| formula | space group | case | method | computed smallest direct gap [eV] |
|---|---|---|---|---|
| ScBiSb2Se2Te4 | - | sheet | DFT-HSE06 | 1.661 |
| monoclinic YScGa2N4 | P2/m | - | DFT-PBE | 1.517 |